Calculated properties

Formula	Symmetry	Case	Method	Remark	Result
tetragonal TiZrAg	I4mm, #107	-	optB88-vdW	-	DOS within ~0.2 eV of EF 0.845 states/eV per atom; average Fermi velocity 3.016 10⁵ m/s
TiVMoIr	F-43m	-	TPSS	-	DOS within ~0.2 eV of EF 0.388 states/eV per atom; average Fermi velocity 3.163 10⁵ m/s
orthorhombic CoMo3	Immm, #71	[001] axis strained by +1%, remaining dimensions unchanged	PBEsol	-	DOS within ~0.2 eV of EF 1.069 states/eV per atom; average Fermi velocity 3.452 10⁵ m/s; spin polarization around the Fermi energy -21.74 %; highest spin magnetic moment among all atomic sites 1.143 Bohr magnetons; strain energy per atom 1.507 meV/atom; uniaxial stress σ (positive in tension) 3.413 GPa
rhombohedral Hf2Mn3Ga	R-3m, #166	(0001) in-plane biaxial strain of +1%	PBEsol	-	DOS within ~0.2 eV of EF 1.017 states/eV per atom; strain energy per atom 3.336 meV/atom; mean in-plane stress σ∥ (positive = tensile) 3.672 GPa
orthorhombic Sr2Au3Si	Pmm2, #25	-	PBEsol	-	DOS within ~0.2 eV of EF 0.426 states/eV per atom; G_VRH 27.68 GPa; Young's modulus E in the Hill approximation 72.39 GPa; free-carrier plasma energy averaged over all directions 4.228 eV; mean ρ0 × λ over crystal directions 18.61 10⁻¹⁶ Ω m²; VRH Poisson's ratio 0.307
tetragonal TiPtNi2	P4/mmm, #123	-	PBEsol	-	DOS within ~0.2 eV of EF 0.310 states/eV per atom; average Fermi velocity 2.466 10⁵ m/s; G_VRH 120.8 GPa; Young's modulus E in the Hill approximation 309.0 GPa; elastic stiffness coefficient c11 358.1 GPa; elastic stiffness coefficient c12 175.9 GPa
TiAuB	Cmcm	-	r²SCAN	-	DOS within ~0.2 eV of EF 0.348 states/eV per atom
orthorhombic Mo6B3C	Amm2, #38	(001) in-plane biaxial strain of -1%	r²SCAN	-	DOS within ~0.2 eV of EF 0.479 states/eV per atom
HfTiSb	P4/nmm	-	r2SCAN+D3(BJ)-ATM	-	DOS within ~0.2 eV of EF 0.573 states/eV per atom
rhombohedral Zr6CSb	R-3, #148	at the lattice parameters of Ti6CSb	HISS+SOC	-	DOS within ~0.2 eV of EF 0.562 states/eV per atom
LaAl2Si2	P-3m1	+3% biaxial strain in the (0001) plane, other dimensions held	r2SCAN+rVV10	-	DOS within ~0.2 eV of EF 0.362 states/eV per atom; strain energy per atom 19.28 meV/atom; mean in-plane stress σ∥ (positive = tensile) 4.463 GPa
rhombohedral Zr2Ir3Cd2	R-3m, #166	-	HSE06	-	DOS within ~0.2 eV of EF 0.404 states/eV per atom; G_VRH 47.28 GPa; Young's modulus E in the Hill approximation 128.1 GPa; elastic stiffness coefficient c11 254.1 GPa; elastic stiffness coefficient c12 128.4 GPa; elastic stiffness coefficient c13 86.97 GPa
tetragonal HfNi2Si2	I4/mmm, #139	uniaxial [001] strain of +2%	HSE06	-	DOS within ~0.2 eV of EF 0.352 states/eV per atom; strain energy per atom 2.733 meV/atom; uniaxial stress σ (positive in tension) 3.263 GPa
zinc-blende CuO	-	-	r²SCAN	-	DOS within ~0.2 eV of EF 1.158 states/eV per atom; average Fermi velocity 2.869 10⁵ m/s
hexagonal Sc2N	P6_3mc, #186	(11-20) in-plane biaxial strain of +2.4%	OFR2	-	DOS within ~0.2 eV of EF 0.774 states/eV per atom; strain energy per atom 12.03 meV/atom; mean in-plane stress σ∥ (positive = tensile) 5.188 GPa
tetragonal ZrGa	P4/mmm, #123	-	r²SCAN	-	DOS within ~0.2 eV of EF 0.589 states/eV per atom; average Fermi velocity 6.087 10⁵ m/s; free-carrier plasma energy averaged over all directions 5.963 eV; free-carrier plasma energy in the ab plane 6.432 eV; intraband plasma energy for polarisation parallel to the c axis 4.890 eV; mean ρ0 × λ over crystal directions 9.577 10⁻¹⁶ Ω m²
TaB2	Pmmn	on the lattice of WB2	r²SCAN	-	DOS within ~0.2 eV of EF 0.459 states/eV per atom
cubic ZnMgPtSb	F-43m, #216	-	HSE06	-	DOS within ~0.2 eV of EF 0.443 states/eV per atom; average Fermi velocity 8.388 10⁵ m/s
VTaAl6	P4/mmm	-	r²SCAN	doubtful: the average over energy may be far from the value at the Fermi level itself, and can even change the other way	DOS within ~0.2 eV of EF 0.154 states/eV per atom
rhombohedral SnTe2	R-3m, #166	-	HSE06+D3(BJ)	-	DOS within ~0.2 eV of EF 0.428 states/eV per atom; average Fermi velocity 6.691 10⁵ m/s
cubic Nb2CrRu	Fm-3m, #225	-	r2SCAN-L	-	DOS within ~0.2 eV of EF 0.459 states/eV per atom
orthorhombic Hf2InB2	Cmmm, #65	at the lattice parameters of Ti2InB2	r2SCAN-L	-	DOS within ~0.2 eV of EF 0.277 states/eV per atom
tetragonal Pd2CuGa	P4/mmm, #123	-	r2SCAN+rVV10	-	DOS within ~0.2 eV of EF 0.176 states/eV per atom; average Fermi velocity 6.444 10⁵ m/s
orthorhombic La2Ni2Ga	Immm, #71	-	PBEsol	-	DOS within ~0.2 eV of EF 0.751 states/eV per atom; G_VRH 26.57 GPa; Young's modulus E in the Hill approximation 72.18 GPa; VRH Poisson's ratio 0.358; aggregate compressional wave velocity VP 3.917 km s⁻¹; polycrystalline transverse sound velocity 1.841 km s⁻¹